Q: What does HSE06 ΔSCF on r2SCAN+rVV10 geometries give for a Hf atom (in C6H18HfN3; bonded to 3 N, and to As of the surface) of the adsorbed product of the step Hf(NMe2)4 → Hf(NMe2)3* + NMe2* on bare InAs(110) surface (surface coverage 0.64 nm⁻²) (remark: not checked against measurements; the product may have lower forms; less sure for a transition metal in a compound)?
A: The Hf 4f7/2 binding energy shift relative to Hf bonded to 4 N in gas-phase Hf(NMe2)4 is -0.08 eV.

Task: estimate the ωB97M-V//r2SCAN+rVV10 result for the reaction AlCl3(g) → AlCl2* + Cl* (dissociative adsorption; AlCl2 goes to the N atom and Cl to the Ga atom) at two top atoms that face each other across a trough (bare Ga and bare N) on clean GaN(10-10) (1.32 nm² cell) (remark: r2SCAN+rVV10 missed its lab check on barriers).
Answer: transition-state energy relative to the adsorbed state 0.26 eV, transition-state energy relative to the separated reactants -3.28 eV and reverse barrier from an intermediate 0.17 eV

Q: What does r2SCAN-D4/SMD//B3LYP-D4 give for Si–O bond cleavage in Si(OSiH3)(OH)2-OSiH3 (a cluster model of SiO2) by H3PO4 in aqueous solution (2 additional explicit water molecules, 1 M etchant, associative mechanism) (remark: this method missed its lab check; in ωB97M-V/SMD it lies below a neighboring minimum, so is no barrier from that side)?
A: The Gibbs free energy change from the isolated reactants to transition state 3 (silicon–oxygen bond scission) at 25 °C is 59.0 kJ mol⁻¹.

Task: estimate the r2SCAN+rVV10 result for a CuInP2S6-type monolayer of AgBiP2Se6 (up-polarized, optimized from a polar initial structure) (remark: this method missed its lab check).
Answer: mobile-cation height above the midplane 0.240 Å